DFT results

HfO2 in Pca21, Sc on Hf's site, charge 0, spin 1/2, about C1 symmetry, nucleus: Hf with 7 O at 2.03 to 2.24 Å, 2.24 Å from the atom with the most spin by r2SCAN on HSE06 geometries (remark: a lower, rearranged state exists; the electron may be partly the host's own) => net unpaired spin inside the atomic Voronoi polyhedron -0.010 electrons
zircon-type ZrSiO4, Zr vacancy, charge -1, spin 1/2, about C1 symmetry, nucleus: O with 1 Si at 1.63 Å and 2 Zr at 2.13 to 2.34 Å, 2.76 Å from the atom with the most spin by r2SCAN on HSE06 geometries (remark: this charge is never the stable one; the state is in doubt) => net unpaired spin inside the atomic Voronoi polyhedron 0.039 electrons
monoclinic ZrO2 in P21/c, Co on Zr's site, charge +2, spin 5/2, about C1 symmetry, nucleus: Co with 6 O at 1.73 to 2.18 Å, part of the defect and with the most spin by HSE06 (remark: a lower, rearranged state exists; the ground state is unsure) => net unpaired spin inside the atomic Voronoi polyhedron 2.567 electrons, s-orbital spin population in the atom's PAW sphere 0.016 electrons, integrated p spin density inside the atomic PAW sphere 0.015 electrons, atomic d spin population ρ_d (PAW sphere) 2.503 electrons
4H-silicon carbide, Mo-for-Si substitution, 4H polytype, charge +1, spin 1/2, on the quasi-cubic site of Si, about Cs symmetry, nucleus: C with 3 Si at 1.88 to 1.92 Å and 1 Mo at 1.97 Å, 1.97 Å from the atom with the most spin by r2SCAN on HSE06 geometries => net unpaired spin inside the atomic Voronoi polyhedron 0.010 electrons
hexagonal lanthana in P-3m1, No. 164, Hf-vacancy pair (Hf_La–V_La), charge -3, spin 1/2, about C1 symmetry, nucleus: La with 7 O at 2.38 to 2.82 Å, with the most spin by DD-PBE0 on HSE06 geometries (remark: not fully relaxed; probably depends on the cell's size) => net unpaired spin inside the atomic Voronoi polyhedron 0.103 electrons
hafnon (hafnium silicate), Si-Y pair (Si_Hf–Y_Hf), charge 0, spin 1/2, about Cs symmetry, nucleus: Si with 5 O at 1.72 to 1.83 Å and 1 Si at 2.51 Å, part of the defect, 2.72 Å from the atom with the most spin by DD-PBE0 on HSE06 geometries (remark: a lower, rearranged state exists) => net unpaired spin inside the atomic Voronoi polyhedron -0.002 electrons
θ-aluminum oxide, Hf-Si pair (Hf_Al–Si_Al), charge -1, spin 1/2, on the Al site with 4 O at a mean 1.77 Å and the Al site with 6 O at a mean 1.93 Å, about Cs symmetry, nucleus: Si with 4 O at 1.68 to 2.11 Å, part of the defect, 2.63 Å from the atom with the most spin by r2SCAN on HSE06 geometries => net unpaired spin inside the atomic Voronoi polyhedron 0.013 electrons
ordered Hf0.5Zr0.5O2 in Pc, No. 7, C-Ga pair (C_O–Ga_Hf), polar orthorhombic phase, Hf and Zr in alternate (001) planes, charge 0, spin 1/2, on the O site with 2 Hf and 1 Zr at a mean 2.11 Å, about C1 symmetry, nucleus: Hf with 7 O at 2.09 to 2.29 Å, 3.06 Å from the atom with the most spin by DD-PBE0 on HSE06 geometries (remark: this charge is never the stable one) => net unpaired spin inside the atomic Voronoi polyhedron 0.008 electrons
zinc-blende InP in F-43m, In on P's site, charge +2, spin 1, about C3v symmetry, nucleus: In with 4 P at 2.55 to 2.59 Å, 6.3 Å from the atom with the most spin, mean of 3 alike by r2SCAN on HSE06 geometries (remark: the ground state is unsure) => net unpaired spin inside the atomic Voronoi polyhedron 0.011 electrons
beta-gallium(III) oxide in C2/m, No. 12, Fe-Zn pair (Fe_Ga–Zn_Ga), charge +1, spin 3/2, on the Ga site with 4 O at a mean 1.84 Å and the Ga site with 6 O at a mean 2.00 Å, about C1 symmetry, nucleus: Ga with 6 O at 1.91 to 2.16 Å, 3.09 Å from the atom with the most spin by r2SCAN on HSE06 geometries (remark: the ground state is unsure) => net unpaired spin inside the atomic Voronoi polyhedron 0.007 electrons
wurtzite gallium nitride, As-Cd pair (As_N–Cd_Ga), charge 0, spin 1/2, about Cs symmetry, nucleus: Cd with 3 N at 2.12 to 2.13 Å and 1 As at 2.47 Å, part of the defect, 2.47 Å from the atom with the most spin by HSE06 => net unpaired spin inside the atomic Voronoi polyhedron 0.099 electrons, s-orbital spin population in the atom's PAW sphere -0.009 electrons, integrated p spin density inside the atomic PAW sphere 0.049 electrons, atomic d spin population ρ_d (PAW sphere) 0.043 electrons, f-orbital spin population in the atom's PAW sphere 0.005 electrons
cubic Y2O3 in Ia-3, N on O's site next to N on O's site, charge +3, spin 1/2, about C1 symmetry, nucleus: Y with 5 O at 2.15 to 2.31 Å and 1 N at 2.62 Å, 3.35 Å from the atom with the most spin by DD-PBE0 on HSE06 geometries => net unpaired spin inside the atomic Voronoi polyhedron 0.013 electrons
β-silicon nitride, Bi-for-Si substitution, charge 0, spin 1/2, about Cs symmetry, nucleus: Si with 4 N at 1.71 to 1.73 Å, 4.22 Å from the atom with the most spin, mean of 2 alike by r2SCAN on HSE06 geometries (remark: this charge is never the stable one) => net unpaired spin inside the atomic Voronoi polyhedron 0.002 electrons
rutile titanium dioxide, Ga-H pair (Ga_Ti–H_i), charge -1, spin 1/2, about C1 symmetry, nucleus: O with 3 Ti at 1.87 to 2.04 Å, 2.04 Å from the atom with the most spin by r2SCAN on HSE06 geometries => net unpaired spin inside the atomic Voronoi polyhedron 0.010 electrons
cubic gallium arsenide, Ga-Si pair (Ga_As–Si_As), charge +1, spin 1, about Cs symmetry, nucleus: Ga with 3 As at 2.42 to 2.45 Å and 1 Ga at 2.55 Å, 2.55 Å from the atom with the most spin, mean of 2 alike by PBEsol on HSE06 geometries (remark: the ground state is unsure; a mean over unlike nuclei or directions; not a gapped ground state in this method) => net unpaired spin inside the atomic Voronoi polyhedron 0.147 electrons
wurtzite aluminum nitride in P63mc, No. 186, B-Y pair (B_Al–Y_Al), charge -1, spin 1/2, about Cs symmetry, nucleus: Y with 5 N at 2.16 to 2.62 Å, part of the defect, 3.17 Å from the atom with the most spin by r2SCAN on HSE06 geometries => net unpaired spin inside the atomic Voronoi polyhedron 0.026 electrons
low quartz (silica), Re-for-Si substitution, charge +2, spin 1/2, about C2 symmetry, nucleus: Si with 4 O at 1.58 to 1.73 Å, 3.28 Å from the atom with the most spin, mean of 2 alike by DD-PBE0 on HSE06 geometries => net unpaired spin inside the atomic Voronoi polyhedron 0.002 electrons
alpha-quartz GeO2 in P3121, Hf on Ge's site next to Hf on Ge's site, charge +1, spin 1/2, about C1 symmetry, nucleus: Hf with 5 O at 1.92 to 2.28 Å, part of the defect, 2.13 Å from the atom with the most spin by DD-PBE0 on HSE06 geometries (remark: a lower, rearranged state exists) => net unpaired spin inside the atomic Voronoi polyhedron -0.021 electrons
InGaZnO4 in P2/m, Hf on In's site next to Zn on Ga's site, Ga and Zn ordered in rows, charge +1, spin 1/2, on the In site with 6 O at a mean 2.19 Å, about Cs symmetry, nucleus: Hf with 7 O at 2.08 to 2.33 Å, part of the defect, 6.18 Å from the atom with the most spin by PBEsol on HSE06 geometries (remark: not a gapped ground state in this method) => net unpaired spin inside the atomic Voronoi polyhedron 0.000 electrons
disilicon dinitride oxide in Cmc21, No. 36, C-N pair (C_N–N_O), charge -1, spin 1/2, about C1 symmetry, nucleus: Si with 1 O at 1.63 Å, 2 N at 1.73 Å and 1 C at 1.79 Å, 1.79 Å from the atom with the most spin by r2SCAN on HSE06 geometries => net unpaired spin inside the atomic Voronoi polyhedron 0.016 electrons
boron nitride in F-43m, No. 216, Ni-for-B substitution, charge -1, spin 1, about Cs symmetry, nucleus: Ni with 4 N at 1.81 to 1.82 Å, part of the defect and with the most spin by PBEsol on HSE06 geometries => net unpaired spin inside the atomic Voronoi polyhedron 1.261 electrons
cubic diamond (carbon), O-Sn pair (O_C–Sn_C), charge -1, spin 1/2, about C1 symmetry, nucleus: C with 3 C at 1.48 to 1.54 Å and 1 Sn at 2.22 Å, 2.97 Å from the atom with the most spin by r2SCAN on HSE06 geometries => net unpaired spin inside the atomic Voronoi polyhedron 0.040 electrons
diamond cubic silicon, Se-H pair (Se_Si–H_i), charge 0, spin 1/2, about C3v symmetry, nucleus: Si with 4 Si at 2.35 to 2.36 Å, 5.84 Å from the atom with the most spin, mean of 3 alike by DD-PBE0 on HSE06 geometries (remark: the cell is far too small for this state) => net unpaired spin inside the atomic Voronoi polyhedron 0.004 electrons
zincblende gallium phosphide in F-43m, No. 216, antisite P on the Ga sublattice, charge -1, spin 1/2, about C3v symmetry, nucleus: P with 1 P at 2.29 Å and 3 Ga at 2.35 to 2.36 Å, 2.29 Å from the atom with the most spin, mean of 3 alike by PBEsol on HSE06 geometries => net unpaired spin inside the atomic Voronoi polyhedron 0.109 electrons